Computed values

MnTiTe<sub>8</sub> (#89) | r²SCAN (remark: doubtful) | near-E<sub>F</sub> spin polarization: 37.61 %
Cu<sub>2</sub>CeCd (#194) | r²SCAN (remark: doubtful) | near-E<sub>F</sub> spin polarization: 41.91 %
Al<sub>4</sub>Nb<sub>2</sub>Nd (#139) | PBEsol | near-E<sub>F</sub> spin polarization: 35.53 %
Mg5Pd4Fe (P4/mmm) | LDA | near-E<sub>F</sub> spin polarization: -25.27 % | highest spin magnetic moment among all atomic sites: 2.528 μB
FeBa<sub>2</sub>O<sub>5</sub> (#107), up-up-down magnetic order | SOGGA | near-E<sub>F</sub> spin polarization: 20.59 % | highest spin magnetic moment among all atomic sites: 1.558 μB | energy relative to the FM-initialized state: -0.013 meV per Fe atom
CoFe<sub>7</sub> (#225) | r2SCAN+rVV10 | near-E<sub>F</sub> spin polarization: -71.95 % | highest spin magnetic moment among all atomic sites: 2.899 μB
VAl4 (Im-3m) | mBEEF | near-E<sub>F</sub> spin polarization: -65.77 % | highest spin magnetic moment among all atomic sites: 0.730 μB
YTi2Co3 (P4/mmm), on the lattice of YHf2Co3 | PBEsol | near-E<sub>F</sub> spin polarization: -1.94 % | highest spin magnetic moment among all atomic sites: 0.764 μB | MAE per unit volume (positive for easy-axis anisotropy): -0.309 MJ/m³